Calculated properties

compound, space group, theory, remark, formation energy [eV per atom]
TaRuIrAl, No. 47, SevenNet-l3i5 (machine-learned potential), -, -0.67
CsCu₃S₂, No. 164, DFT (PBEsol), doubtful: two programs disagree under PBEsol, -0.51
inverse Heusler Fe₂CoSi, No. 216, DFT (PBEsol), -, -0.42
LiAu₅Al, No. 123, HSE06 hybrid DFT, doubtful: it includes the strain energy of another functional's geometry, -0.32
NiAu, No. 129, PET-OMat-S (machine-learned potential), -, 0.07
Nb6NiPt, Pm-3, MS1, -, -0.28
In₃AlAs₂Bi₂, No. 156, r2SCAN+D4, doubtful: it includes the strain energy of another functional's geometry, -0.16
RbScS2O8, P-3m1, DFT-LDA, -, -2.39